Computed values

AgIn2AsTe2 in I-4m2 by Boltzmann equation in r2SCAN+rVV10 -> r2SCAN Boltzmann-transport lattice thermal conductivity anisotropy (highest/lowest direction) at 300 K 1.80, κ_lat along the lowest-conductivity axis (T = 300 K, BTE, r²SCAN) 1.28 W/(m K), mean phonon Γ/ω (r2SCAN+vdW, 300 K) 4.7 %, directionally averaged lattice thermal conductivity κL at 300 K from the r2SCAN phonon BTE 1.97 W/(m K)